DFT results

Crystal & Symmetry & Functional & Modulus of elasticity in shear [GPa] & Young's modulus E [GPa] \\
\hline
monoclinic Co2P2O7 (cobalt(II) pyrophosphate) & P21/c & r²SCAN+U & 56 & 144 \\
tetragonal Sr3YIr8 & P-4m2 & r²SCAN & 62 & 165 \\